{"formula": "PF3⁻ formation from IrCl(PF3)2 by gas-phase DEA with loss of neutral IrCl(PF3)", "xc": "ωB97M-V//ωB97X-D3(BJ)", "remark": "not checked against measurements; includes a large, rough spin-orbit shift", "thermochemical threshold energy at 0 K [eV]": 2.69}